{"formula": "unsupported (111) nanosheet comprising 5 cationic layers of orthorhombic Pca21-Hf₀.₅Zr₀.₅O₂", "case": "polar axis c, Hf and Zr in alternate planes, in-plane lattice relaxed, with areas as cut, with 1 × (OH⁻ added on the positive face and H⁺ added on the negative face) per 45 Å² cell", "xc": "one-shot HSE06 on r2SCAN+rVV10 orbitals and geometries", "remark": "not checked against measurements", "surface energy (mean of both faces, relative to the crystal and free H2O at 0 K) [J/m²]": 0.9, "energy relative to the bulk monoclinic (P21/c) phase and free H2O at 0 K [meV per cation]": 315.4, "energy of the crystal that it was cut from relative to the bulk monoclinic (P21/c) phase [meV per cation]": 66.1, "energy change from the bare film (per pair of charges put on the faces, taking up H2O, negative if favorable) [eV]": -2.134}
{"formula": "gallium nitride (GaN)", "case": "F-P pair (Fᵢ–P_N), in the q = -1 charge state", "xc": "r2SCAN", "Bader charge of Ga (one atom 1.8 Å from the defect's centre) [e]": 1.52, "Bader charge of Ga (mean over 2 atoms 2.2 Å from the defect's centre) [e]": 1.43, "Bader charge of N (mean over 4 atoms 2.7 Å from the defect's centre) [e]": -1.60, "Bader charge of Ga (mean over 2 atoms 2.8 Å from the defect's centre) [e]": 1.70, "Bader charge of Ga (one atom 3.0 Å from the defect's centre) [e]": 1.63, "Bader charge of Ga (one atom 3.3 Å from the defect's centre) [e]": 1.40}
{"formula": "two-atom system of uncharged Mg and Au in free space", "case": "lowest-lying state found, unrestricted orbitals", "xc": "scalar-relativistic r2SCAN", "expectation value of S² (1.2 Å apart)": 0.76, "expectation value of S² (1.3 Å apart)": 0.76, "expectation value of S² (1.4 Å apart)": 0.76, "expectation value of S² (1.5 Å apart)": 0.76, "expectation value of S² (1.6 Å apart)": 0.76, "expectation value of S² (1.8 Å apart)": 0.76}
{"formula": "SiOCH model surface of methylated a-SiO₂ (2.8 Si-CH₃/nm², 1.4 OH/nm²)", "case": "bis(ethylcyclopentadienyl)ruthenium adsorbed, in-plane cell area 1.45 nm², pressure of the gas 10 Pa", "xc": "transition-state theory on r2SCAN+rVV10", "remark": "not checked against measurements; one patch of a glass that a learned potential made; the slab may have a lower form", "log10 of the equilibrium fractional coverage by the intact molecule, ignoring reactions (250 °C)": -6.1}
{"formula": "gas-phase dissociation MoCl4(OtBu)⁺ (rearranged) → MoCl3(OtBu) + Cl⁺", "xc": "ωB97M-V//ωB97X-D3(BJ)", "remark": "not checked against measurements", "dissociation energy at 0 K [eV]": 7.05}
{"formula": "gas-phase reaction Si(NHiPr)(NMe2)3 → Si(NH2)(NMe2)3 + propene", "xc": "ωB97M-V//PBE0-D3(BJ)", "remark": "not checked against measurements", "reaction enthalpy at 298 K [kJ/mol]": 71.6, "Gibbs energy of reaction at 298 K and 1 bar [kJ/mol]": 14, "Gibbs energy of reaction at 500 K and 1 bar [kJ/mol]": -27, "Gibbs energy of reaction at 700 K and 1 bar [kJ/mol]": -69}
{"formula": "otherwise clean Si(001)-(2×1) with rebonded SB step edges", "case": "reaction Br* + H* → HBr(g) (recombinative desorption) at two neighbouring rebonded atoms at a step's foot (Ge-Br and Ge-H), slab model with a 4.73 nm² lateral cell", "xc": "HSE06-D3(BJ)//r2SCAN+rVV10", "remark": "r2SCAN+rVV10 missed its lab check on barriers; a structure isn't fully relaxed; no saddle was found; the steps were kept buckled, though a level form with spins is lower in some methods", "activation barrier [eV]": 2.31}
{"formula": "the gas-phase dissociative electron attachment e⁻ + SiH2Cl → SiH2 + Cl⁻", "xc": "B2GP-PLYP-D3(BJ)//ωB97X-D3(BJ)", "remark": "not checked against measurements", "thermochemical threshold energy at 0 K [eV]": 0.21}